DFT results

compound  system  theory  result
AlMe2(OiPr) adsorbed on hydroxylated rutile SnO2(110), with 4.7 terminal OH and 4.7 bridging OH per nm²  coverage 0.78 per nm², reacted: AlC5H14O (with H from the surface, on O)  r2SCAN+rVV10  total Bader charge on the initial adsorbate atoms 0.18 e; adsorption-induced vacuum level shift -0.47 eV
SiH4 on the bare cobalt (0001) surface  coverage 1.19 per nm², reacted: split into SiH3 (on Co) and H (on Co), 1 Si-H bond opened  r2SCAN+rVV10  total Bader charge on the initial adsorbate atoms -0.38 e; adsorption-induced work function change -0.45 eV; adsorbate magnetic moment, Hirshfeld spin analysis, magnitude 0.07 μB